Calculated properties

Task: estimate the r²SCAN result for YScN2 [C2] (-1% biaxial strain in the (010) plane).
Answer: average volume per atom 13 Å3/atom